{"compound": "wurtzite GaP", "space_group": "P6_3mc, hexagonal", "system": "(11-20) surface, 3.8 Å thick film", "method": "RPBE+D3", "remark": "doubtful: it includes the strain energy of another functional's geometry", "surface energy [J m-2]": 0.7, "measured": "GaP (F-43m): surface energy = 2.6 J/m² (single crystal, (100) face, indentation bend fracture)"}
{"compound": "intermetallic NbW2Mo", "space_group": "Imm2, orthorhombic", "system": "(010) surface, 4.5 Å thick film", "method": "rev-vdW-DF2", "remark": "doubtful: it includes the strain energy of another functional's geometry", "surface energy [J m-2]": 3.1}
{"compound": "MgCdSSe", "space_group": "P3m1, trigonal", "system": "(11-20) surface, 8.3 Å thick film", "method": "r2SCAN", "remark": "doubtful: it includes the strain energy of another functional's geometry", "surface energy [J m-2]": 0.5}
{"compound": "intermetallic Cu4Zn", "space_group": "I4/m, tetragonal", "system": "(110) surface, 4.1 Å thick film", "method": "PBE", "surface energy [J m-2]": 1.6}
{"compound": "Ti2ZrCN2", "space_group": "I4/mmm, tetragonal", "system": "(110) surface, 4.4 Å thick film", "method": "r2SCAN", "surface energy [J m-2]": 1.5}
{"compound": "indium gallium aluminum phosphide (InGa2AlP4)", "space_group": "Cm, monoclinic", "system": "(010) surface, 5.9 Å thick film", "method": "PBE", "surface energy [J m-2]": 0.8}
{"compound": "In2AlP2As", "space_group": "Imm2, orthorhombic", "system": "(010) surface, 12.4 Å thick film", "method": "RPBE", "remark": "doubtful: it includes the strain energy of another functional's geometry", "surface energy [J m-2]": 0.5}
{"compound": "B20 RuGe", "space_group": "P213", "system": "(001) surface, 9.8 Å film", "method": "PBE", "surface energy [J m-2]": 1.6}
{"compound": "intermetallic RuNi", "space_group": "P4/mmm, tetragonal", "system": "(110) surface, 5.5 Å thick film", "method": "SevenNet-l3i5 (machine-learned potential)", "surface energy [J m-2]": 2.3}
{"compound": "NaCl-type SnSe", "system": "(110) surface, 10.5 Å thick film", "method": "PET-OMat-S (machine-learned potential)", "surface energy [J m-2]": 0.4}
{"compound": "Fe", "space_group": "Fm-3m, cubic", "system": "(001) surface, 13.6 Å thick film", "method": "PBE", "remark": "doubtful: it includes the strain energy of another functional's geometry", "surface energy [J m-2]": 3.6, "measured": "Fe (phase not stated): mean surface energy = 1.95 J/m² (crystal-vapor)"}
{"compound": "calcium zirconium cobalt silicide (CaZrCo4Si4)", "space_group": "C2/m, monoclinic", "system": "(010) surface, 5.7 Å thick film", "method": "PBEsol", "surface energy [J m-2]": 2.4}